LaPtSbO6 in P312 / DFT-PBEsol / total (electronic + ionic) dielectric constant: 13.6